DFT results

With DFT (r2SCAN), we obtain for Ra8Ga8O19 [C2/m] an average volume per atom of 16.6 Å^3/atom.
With DFT (r2SCAN), we obtain for V5TiC6 [#12] a shear modulus of 221 GPa and a Young's modulus E of 535 GPa.
With hybrid DFT (HSE06), we obtain for K2SiN2 [#72] a calculated smallest direct gap of 3.53 eV.
Calculations on Co2TiHf2Si3 [#63] with DFT (r2SCAN) yield an average volume per atom of 14.6 Å^3/atom.